Computed values

With r2SCAN with semicore states, we obtain for a Zn atom (bonded to 3 O at 1.86 to 1.88 Å) in amorphous In-Zn oxide (In:Zn = 1:5) (defect-free, quenched sample 6) (remark: such values missed their lab check; a learned potential made the glass) a ⁶⁷Zn quadrupole coupling C_Q (eQV_zz/h) of 56.9 MHz.

With LAK on r2SCAN geometries, we obtain for a Zn atom (bonded to 5 O at 1.98 to 2.25 Å) in a-In–Ga–Zn–O with cation ratio In:Ga:Zn = 2:1:2 (melt-quench model no. 6, without defects) (remark: such values missed their lab check; a learned potential made the glass) a ⁶⁷Zn quadrupole coupling C_Q (eQV_zz/h) of 15.2 MHz.

With r2SCAN, we obtain for a Zn atom (bonded to 4 O; 2.98 Å from the defect) at interstitial H (charge -1; as H on metal; nearest metals Zn at 1.7 Å, Ga at 1.8 Å, Ga at 2.7 Å, Zn at 2.8 Å and Zn at 3.0 Å) in amorphous Ga-Zn-O with Ga:Zn = 1:2 (remark: such values missed their lab check; a learned potential made the glass; usually not the lowest form at this charge; includes a lasting rearrangement of the glass) a ⁶⁷Zn quadrupole coupling C_Q (eQV_zz/h) of 25.5 MHz and an EFG asymmetry parameter η of 0.77.

Calculations on a Zn atom (bonded to 4 O at 1.91 to 2.01 Å) in a-In–Ga–Zn–O with cation ratio In:Ga:Zn = 1:1:2 (melt-quench model no. 8, without defects) with r2SCAN with semicore states (remark: such values missed their lab check; a learned potential made the glass) yield a ⁶⁷Zn quadrupole coupling C_Q (eQV_zz/h) of 45.1 MHz.

Calculations on a Zn atom (bonded to 4 O; 3.16 Å from the defect) at an O vacancy (charge +2; the missing O was bonded to 3 In and 1 Zn; nearest metals In at 2.0 Å, Zn at 2.4 Å, In at 2.5 Å, In at 2.6 Å and Zn at 3.2 Å) in amorphous In-Zn-O with In:Zn = 2:1 with LAK on r2SCAN geometries (remark: such values missed their lab check; a learned potential made the glass) yield a ⁶⁷Zn quadrupole coupling C_Q (eQV_zz/h) of 20.8 MHz.

With HSE06 on r2SCAN geometries, we obtain for a Zn atom (bonded to 4 O; 3.85 Å from the defect) at an O vacancy holding two H (charge 0; as two H on metals; the missing O was bonded to 2 In and 2 Zn; nearest metals Zn at 1.9 Å, In at 2.4 Å, Zn at 2.6 Å, In at 2.8 Å and Zn at 3.0 Å) in amorphous In-Zn-O with In:Zn = 1:2 (remark: such values missed their lab check; a learned potential made the glass) a ⁶⁷Zn quadrupole coupling C_Q (eQV_zz/h) of 28.1 MHz.

With r2SCAN, we obtain for a Zn atom (bonded to 4 O; to 5 O without the defect; 3.06 Å from the defect) at an O vacancy (charge 0; the missing O was bonded to 2 In and 2 Zn; nearest metals In at 1.3 Å, Zn at 2.1 Å, In at 2.4 Å, Zn at 3.1 Å and Zn at 3.1 Å) in a-In–Ga–Zn–O with cation ratio In:Ga:Zn = 2:1:3 (remark: such values missed their lab check; a learned potential made the glass) a ⁶⁷Zn quadrupole coupling C_Q (eQV_zz/h) of -15.5 MHz and an EFG asymmetry parameter η of 0.52.

With LAK on r2SCAN geometries, we obtain for a Zn atom (bonded to 4 O at 1.91 to 2.01 Å) in amorphous Ga-Zn-O with Ga:Zn = 1:1 (melt-quench model no. 7, without defects) (remark: such values missed their lab check; a learned potential made the glass) a ⁶⁷Zn quadrupole coupling C_Q (eQV_zz/h) of 19.2 MHz.

Calculations on a Zn atom (bonded to 4 O; 3.89 Å from the defect) (the higher in coupling of 2 such) at an O vacancy with one H 4.2 Å away (charge -1; as H on metal; the missing O was bonded to 1 In and 3 Zn; the metals nearest to the vacant site are Ga at 1.5 Å, In at 1.8 Å, Zn at 2.5 Å, Zn at 2.6 Å and Zn at 3.3 Å) in a-In–Ga–Zn–O with cation ratio In:Ga:Zn = 1:1:4 with LAK on r2SCAN geometries (remark: such values missed their lab check; a learned potential made the glass; metals trap two of the electrons, and in HSE06 such forms are almost never as stable as charge +1) yield a ⁶⁷Zn quadrupole coupling C_Q (eQV_zz/h) of -21.8 MHz.

With LAK on r2SCAN geometries, we obtain for a Zn atom (bonded to 3 O at 1.82 to 1.97 Å) in a-In–Ga–Zn–O with cation ratio In:Ga:Zn = 1:3:2 (melt-quench model no. 8, without defects) (remark: such values missed their lab check; a learned potential made the glass) a ⁶⁷Zn quadrupole coupling C_Q (eQV_zz/h) of 46.8 MHz.

With HSE06 on r2SCAN geometries, we obtain for a Zn atom (bonded to 4 O; 3.06 Å from the defect) at interstitial H (charge -1; as a hydroxyl; nearest metals Zn at 2.5 Å, Zn at 2.6 Å, Zn at 2.7 Å, Zn at 2.8 Å and Zn at 2.9 Å) in amorphous Ga-Zn-O with Ga:Zn = 1:5 (remark: such values missed their lab check; a learned potential made the glass; metals trap two of the electrons, and in HSE06 such forms are almost never as stable as charge +1; includes a lasting rearrangement of the glass) a ⁶⁷Zn quadrupole coupling C_Q (eQV_zz/h) of 33.2 MHz.

Calculations on a Zn atom (bonded to 4 O at 1.95 to 2.02 Å) in amorphous Ga-Zn oxide (Ga:Zn = 5:1) (defect-free, quenched sample 6) with LAK on r2SCAN geometries (remark: such values missed their lab check; a learned potential made the glass) yield a ⁶⁷Zn quadrupole coupling C_Q (eQV_zz/h) of -9.8 MHz.